DFT results

Within r2SCAN+rVV10, rhombohedral P is found to have a mean linear thermal expansion at 300 K in the full quasi-harmonic approximation by r2SCAN of 15.2 10⁻⁶/K, a share of the positive part of the expansion at 300 K that modes with a negative Grüneisen parameter cancel, by r2SCAN of 1 % and a product of Young's modulus and the square of r2SCAN's mean linear expansion at 300 K with dispersion forces of 28.7 J/(m³ K²). Experiment gives P (white (P4), I-43m) a linear thermal expansion coefficient of 124.5 10⁻⁶/K.
Within DFT (r2SCAN), MgCo2O4 [Fd-3m] is found to have a mean linear thermal expansion at 300 K in the full quasi-harmonic approximation by r2SCAN of 4.6 10⁻⁶/K, a share of the positive part of the expansion at 300 K that modes with a negative Grüneisen parameter cancel, by r2SCAN of 5 % and a ratio of the lattice thermal conductivity to the linear expansion at 300 K in r2SCAN of 14.24 MW/m.